Simulation summary

[r²SCAN+rVV10] C11H10CuN4O5 (P-1): field gradient Vzz (Cu) = -12.1 ×10²¹ V/m², field gradient's asymmetry (Cu) = 0.24, quadrupole coupling size (Cu) = 64.4 MHz, highest NQR line (Cu) = 32.5 MHz